- Ag2Au5Sb (space group Cmmm, no. 65): r²SCAN intraband plasma frequency 5.19 eV, Fermi-surface rms average of vF 8.05 ×10⁵ m/s, ρλ 15.4 ×10⁻¹⁶ Ω m², minimum plasma frequency 5.06 eV, maximum plasma energy ħω_p 5.29 eV, figure of merit ρλ along the optimal transport axis 15.0 ×10⁻¹⁶ Ω m²